Within ωB97X-D3(BJ), the product complex of the gas-phase ligand exchange InF3 + TiCl4 → InClF2 + TiCl3F (singlet) is found to have a titanium–fluorine distance for the bond that the reaction forms of 1.73 Å and a MBO of the Ti–F bond that forms in the reaction of 1.08.